Simulation summary

When a (0001)-oriented film of Ru (~13 Å thick, outermost Ru replaced by Fe) is calculated with DFT-PBEsol, the workfunction is 4.58 eV. We ran DFT (LDA) on a (001) film of WGeSi (about 12 Å thick ({101} on the underlying tetragonal axes), with Pd for the outermost Ge) and found that its workfunction is 5.14 eV. In the lab, WN (phase not stated) shows a work function of 5 eV (capacitor top electrode material). We ran DFT-PBE on the (11-20) surface of δ-WN in P-6m2 (10.0 Å film) and found that its workfunction is 4.46 eV. When the (010) surface of NbMo2 in Fmmm (9.0 Å film) is calculated with DFT-PBEsol, the workfunction is 4.55 eV.